HfP2 in Pnma, no. 62 was studied in DFT-r2SCAN, where its average net Bader charge per Hf atom equals 1.85 e and its average net Bader charge per P atom equals -0.93 e.